Computed values

We ran Boltzmann equation in the hybrid HSE06 on the gadolinium mercury oxide Gd2HgO4 (space group P-3m1) (temperature: 300) (remark: without scattering by spins) and found that its average κ_L at room temperature (HSE06, BTE) is 5.63 W m⁻¹ K⁻¹, its phonon thermal conductivity κ_ph in the direction where it is lowest, from the Boltzmann equation with HSE06 at room temperature is 5.57 W m⁻¹ K⁻¹ and its lattice thermal conductivity anisotropy ratio κ_max/κ_min at room temperature (BTE, HSE06) is 1.03.
When Zr8O3N2 (space group C2/m) is calculated with phonons alone in r²SCAN, at 300 K, the r2SCAN electron mean free path at room temperature is 3.8 nm.
When Mg4Te3S (space group Pmm2) is calculated with r²SCAN, the magnetic moment per atom is 0.00 μ_B/atom.
When AgBSe2 (space group I-42d) is calculated with HSE06, the computed direct gap E_g^dir is 2.56 eV and the computed E_gap with SO coupling is 2.52 eV.
We ran r²SCANh on the strontium tantalum oxide Sr5Ta2O10 (space group P21) and found that its computed direct gap E_g^dir is 4.72 eV, its computed E_gap with SO coupling is 4.66 eV, its crystal density is 6.09 g/cm3 and its decomposition energy (negative if stable) is 47 meV atom⁻¹.
When CuBe2GaTe4 (space group I-4) is calculated with HSE06, the magnetic moment per atom is 0.00 μ_B/atom.
When AlSrSiN3 (space group P21) is calculated with G0W0 with the Bethe-Salpeter equation (from r²SCAN), the computed E_g^opt (G0W0+BSE) is 4.88 eV, the lowest zero-momentum exciton energy E_X (G0W0/BSE) is 4.95 eV and the computed excitonic binding energy entering the optical bandgap is 0.46 eV.
We ran r²SCAN on the (001) surface of hafnium nickel silicide HfNi2Si3 (space group I4/mmm) (nonmagnetic calculation) and found that its E_vac − E_F is 5.36 eV.
When Nb4H3Se2S6 (space group P63/mmc) (start: r²SCAN) is calculated with G₀W₀@r²SCAN, the quasiparticle renormalization factor Z at E_F from G₀W₀ on top of r²SCAN is 0.682, the quasiparticle band narrowing at the Fermi energy (G₀W₀ on top of r²SCAN) is -20 % and the occupied bandwidth from G₀W₀ on top of r²SCAN is 5.78 eV.
When the magnesium arsenide MgAs2 (space group C2/m) is calculated with r²SCAN+rVV10, the formation energy per atom is -0.11 eV atom⁻¹.
We ran r²SCAN+rVV10 on HgIn2Se3 (space group R3m) and found that its magnetic moment per atom is 0.00 μ_B/atom.
We ran r²SCAN+rVV10 on spinel Sn3N4 (space group Fd-3m) and found that its crystal density is 7.47 g/cm3, its decomposition energy (negative if stable) is 8 meV atom⁻¹ and its cohesive energy (E_coh) is 4.24 eV atom⁻¹. As measured, it has a density of 7.42 g/cm³ (γ, spinel).
We ran r²SCAN+rVV10 on the (11-1) surface of AuGaSe2 (space group Cc) and found that its surface energy is 0.55 J m⁻².
We ran r²SCAN+U on β-CuNa2P2O7 and found that its formation energy per atom is -2.26 eV atom⁻¹.
When the magnesium cadmium zinc telluride MgCd2ZnTe4 (space group I-4) is calculated with r²SCAN, the electronic contribution to the dielectric constant from r2SCAN is 6.82.
When the Cr2TeO6(210) surface (space group P42/mnm) is calculated with r²SCAN (remark: may be polar), the surface energy is 1.52 J m⁻².
We ran HSE06 on GeAs4Te7 (space group P-3m1) and found that its computed direct gap E_g^dir is 0.64 eV.
We ran r²SCAN0 on SrAl4O7 (strontium dialuminate) (space group C2/c) and found that its ε_inf is 2.52, its lowest optical phonon frequency ω_opt(Γ) is 103 cm-1 and its frequency of the highest optical mode at the Γ point (LO–TO splitting included) is 1043 cm-1.
We ran r²SCAN on SrMgAg2 intermetallic (space group Pna21) (spin-orbit: if heavy) and found that its ρ_ph(300 K) along the best-conducting direction (r2SCAN, SOC-corrected where applicable) is 17.92 uOhm cm, its ρ_max/ρ_min over directions (r2SCAN, SOC-corrected where applicable) is 1.53, its electron-phonon resistivity at 77 K in the Ziman approximation is 4.46 uOhm cm, its r2SCAN phonon-limited temperature coefficient of resistivity α at room temperature with any correction for spin-orbit coupling is 0.348 % per K, its electron transport relaxation time τ_tr at room temperature (Drude model, r2SCAN, incl. any SOC correction) is 13.2 fs and its r²SCAN intraband plasma frequency with spin-orbit coupling correction, if any is 4.09 eV.
We ran r²SCAN+U on LiNi4O8 (space group C2/m) (temperature: 300) and found that its relative weight of four-phonon processes in the scattering of heat-conducting phonons at room temperature (r2SCAN+U Boltzmann transport) is 12.1 % and its mean free path at which the normalized cumulative κ_ph reaches 0.5 at room temperature in r²SCAN+U BTE calculations is 11.1 nm.
We ran r²SCAN, harmonic on the scandium osmium antimonide Sc6OsSb2 (space group P-62m) (element: Os) and found that its frequency of the lowest-lying optic mode at the Brillouin-zone centre (r²SCAN, imaginary taken as negative) is 63 cm-1, its max. phonon frequency at q = 0 (r2SCAN, without NAC) is 283 cm-1, its minimum r2SCAN phonon frequency at cell-doubling zone-boundary points (negative if imaginary) is 32 cm-1, its r2SCAN most negative phonon frequency (0 if no imaginary modes) is 0 cm-1, its highest r2SCAN phonon frequency is 284 cm-1 and its average phonon frequency ⟨ω⟩ calculated with r2SCAN is 155 cm-1.
When SiN2H4F2 (space group C2/m) is calculated with r²SCAN+D4, the formation energy per atom is -1.43 eV atom⁻¹.
When the sodium barium oxide NaBa3O (space group Amm2) is calculated with r²SCAN, the formation energy per atom is -1.09 eV atom⁻¹.
We ran r²SCAN+rVV10 on the barium copper phosphide Ba2Cu6P5 (space group I4/mmm) and found that its average volume per atom is 17.7 Å^3/atom.
We ran r²SCAN on Nb2B (space group I4/mcm) and found that its magnetic moment per atom is 0.00 μ_B/atom.
We ran r²SCAN on the (01-11) surface of niobium vanadium carbide NbVC (space group P3m1) and found that its surface energy is 2.43 J m⁻².
When Föppl-structure dilithium peroxide is calculated with r²SCAN, the electronic contribution to the dielectric constant from r2SCAN is 2.88.
We ran r²SCAN on Sc2OSe2 (space group C2/m) and found that its lattice thermal conductivity along the a axis at room temperature from the Boltzmann transport equation with r2SCAN is 5.95 W m⁻¹ K⁻¹, its lattice contribution to the thermal conductivity along b at room temperature (Boltzmann transport, r2SCAN meta-GGA) is 10.74 W m⁻¹ K⁻¹, its lattice thermal conductivity along [001] at room temperature obtained by solving the BTE with r2SCAN force constants is 4.29 W m⁻¹ K⁻¹, its phonon MFP at 50% of cumulative κ_L at room temperature from the Boltzmann transport equation with r2SCAN is 35.1 nm, its Tr(κ_L)/3 of the isotopically pure material at room temperature (BTE, r2SCAN functional) is 7.29 W m⁻¹ K⁻¹ and its four-phonon (4ph) share of scattering among the phonons responsible for heat transport at room temperature from the Peierls–Boltzmann equation in r2SCAN is 7.4 %.
When the orthorhombic NbCaO3(210) surface is calculated with r²SCAN, the surface energy is 1.41 J m⁻².
When the cesium silver selenide Cs3AgSe2 (space group R-3c) is calculated with PBEsol, with the gap widened to HSE06's, the electronic part of the relative permittivity after widening the bandgap to that of HSE06 is 3.4 and the static dielectric constant ε_0 with a scissor correction to the HSE06 gap is 6.9.
We ran r²SCAN on the gadolinium iridium germanide GdIrGe2 (space group Immm) (remark: the magnetic order is undecided) and found that its magnetic moment per atom is 0.00 μ_B/atom.
When the (102) surface of strontium platinum zinc silicide Sr2Pt4ZnSi3 (space group P-4m2) is calculated with r²SCAN, the surface energy is 1.03 J m⁻².